Simulation summary

Crystal & Symmetry & Case & Functional & Remark & Result \\
\hline
orthorhombic magnesium nickel tin oxide (MgNiSnO4) & Imma & (110)-oriented surface, terminated by a half layer of Mg, with NiSnO4 beneath & r²SCAN+U & - & local magnetic moment of the topmost Ni atoms 1.65 Bohr magnetons \\
thortveitite-type Mn2P2O7 & - & (11-1)-oriented surface, terminated by a half layer of O, with a half layer of O and P beneath & r²SCAN+U & - & local magnetic moment of the topmost Mn atoms 4.11 Bohr magnetons \\
Y2Ru2O7 pyrochlore & - & (110)-oriented surface, terminated by a half layer of YRu, with 2 O beneath & DFT (r2SCAN) & - & local magnetic moment of the topmost Ru atoms 1.70 Bohr magnetons \\
tetragonal Gd-Tl compound GdTl & P4/mmm & (101)-oriented surface, GdTl-terminated, with GdTl beneath & DFT (r2SCAN) & - & local magnetic moment of the topmost Gd atoms 7.48 Bohr magnetons \\
Co4B6O13 & I-43m & (100) surface, ending in half a plane of B over 2 Co & r²SCAN+U & - & local magnetic moment of the topmost Co atoms 2.33 Bohr magnetons \\
Sr2La2Cr3MoO12 & C2/m & (001) surface, ending in half a plane of Cr over O & r²SCAN+U & - & local magnetic moment of the topmost Cr atoms 1.99 Bohr magnetons; local magnetic moment of the topmost Mo atoms 0.46 Bohr magnetons \\
monoclinic rubidium manganese oxide (Rb2Mn3O4) & C2/c & (110)-oriented surface, Rb-terminated, with O beneath & r²SCAN+U & - & local magnetic moment of the topmost Mn atoms 3.76 Bohr magnetons \\
Hf3Zr2Fe2 & C2/m & (20-1) surface, ending in half a plane of Zr over Hf & DFT (r2SCAN) & - & local magnetic moment of the topmost Fe atoms 0.85 Bohr magnetons \\
tetragonal calcium manganese oxide (Ca3Mn2O6) & I4/mmm & (101)-oriented surface, MnO-terminated, with O beneath & r²SCAN+U & - & local magnetic moment of the topmost Mn atoms 3.10 Bohr magnetons \\
Co2ZrAl & Fm-3m & (100) surface, ending in half a plane of Co over ZrAl & DFT (r2SCAN) & - & local magnetic moment of the topmost Co atoms 1.38 Bohr magnetons \\
CsMnHP3O10 & C2 & (100) surface, ending in half a plane of O over P, O, half a plane of O and O & r²SCAN+U & - & local magnetic moment of the topmost Mn atoms 3.32 Bohr magnetons \\
CuMg2O3 & C2/m & (001) surface, ending in Mg over O & DFT (r2SCAN) & - & local magnetic moment of the topmost Cu atoms 0.53 Bohr magnetons \\
orthorhombic CaFeOSe & Cmc21 & (010)-oriented surface, Ca-terminated, with Se beneath & DFT (r2SCAN) & - & local magnetic moment of the topmost Fe atoms 3.05 Bohr magnetons \\
triclinic CuB2S4O16 & P-1 & (-111)-oriented surface, terminated by a half layer of O, with 2 O, B, O, a half layer of O and O beneath & DFT (r2SCAN) & - & local magnetic moment of the topmost Cu atoms 0.73 Bohr magnetons \\
CaRu2O6 & P-31m & (10-11) surface, ending in O over O and Ru & DFT (r2SCAN) & - & local magnetic moment of the topmost Ru atoms 1.20 Bohr magnetons \\
rhombohedral rubidium gadolinium selenide (RbGdSe2) & R-3m & (10-14)-oriented surface, Se-terminated, with RbGd beneath & r²SCAN+rVV10 & - & local magnetic moment of the topmost Gd atoms 6.98 Bohr magnetons \\
hexagonal NiTe & - & (10-11)-oriented surface, terminated by a half layer of Ni, with Te beneath & DFT (r2SCAN) & - & local magnetic moment of the topmost Ni atoms 0.03 Bohr magnetons \\
trigonal strontium iron ruthenium oxide (SrFeRuO6) & P312 & (11-22)-oriented surface, O-terminated, with 2 O beneath & r²SCAN+U & - & local magnetic moment of the topmost Fe atoms 3.08 Bohr magnetons; local magnetic moment of the topmost Ru atoms 0.06 Bohr magnetons \\
orthorhombic barium chromium oxide (Ba2CrO4) & Pnma & (100)-oriented surface, terminated by O (out of BaO), with Ba (out of BaO) and Ba beneath & r²SCAN+U & - & local magnetic moment of the topmost Cr atoms 1.48 Bohr magnetons \\
monoclinic manganese vanadium oxide (MnV5O12) & C2 & (100)-oriented surface, terminated by 3 O, with O, 2 V and 2 O beneath & DFT (r2SCAN) & - & local magnetic moment of the topmost V atoms 0.08 Bohr magnetons; local magnetic moment of the topmost Mn atoms 4.00 Bohr magnetons \\
tetragonal niobium iron silicide (Nb4FeSi) & P4/mcc & (001)-oriented surface, terminated by a half layer of FeSi, with 4 Nb beneath & DFT (r2SCAN) & - & local magnetic moment of the topmost Fe atoms 2.74 Bohr magnetons \\
tetragonal Ru-Zn compound RuZn3 & I4/mmm & (114)-oriented surface, RuZn3-terminated, with RuZn3 beneath & DFT (r2SCAN) & - & local magnetic moment of the topmost Ru atoms 0.16 Bohr magnetons \\
triclinic strontium titanium oxide (SrTi4O8) & P-1 & (001)-oriented surface, terminated by a half layer of Sr, with 3 O beneath & r²SCAN+U & The ionisation energy lies outside the usual range, so it may be wrong & local magnetic moment of the topmost Ti atoms 0.01 Bohr magnetons \\
BiMnS2Cl & Pnma & (001) surface, ending in Mn over S & DFT (r2SCAN) & - & local magnetic moment of the topmost Mn atoms 4.14 Bohr magnetons \\